* Pb solute at the Σ5(310)[001] STGB in fcc Au, substituted for the most compressed Au atom, one solute atom per 0.54 nm² of grain boundary: r2SCAN (remark: this method missed its lab check) segregation energy from a substitutional site in bulk Au (negative if bound) -0.03 eV